DFT results

- monoclinic HfO2 in P21/c, interstitial H, with the pure elements as reservoirs: hybrid DFT (HSE06) (remark: a lower state may be missing; not checked against measurements) formation energy for EF in the middle of the band gap 0.20 eV, favoured charge state with the Fermi energy at the middle of the band gap 1 e, defect formation energy of the +1 charge state for EF at the valence band edge -2.64 eV, defect formation energy of the -1 charge state for EF at the valence band edge 5.46 eV
- single Pt dopant replacing a host atom 4.4 Å under the Ir(111) surface: r2SCAN+rVV10 on rescaled rev-vdW-DF2 geometries (remark: the same calculation in rev-vdW-DF2 missed its lab check on pure metals) energy to replace one iridium atom with platinum using the elemental solids as reservoirs 0.23 eV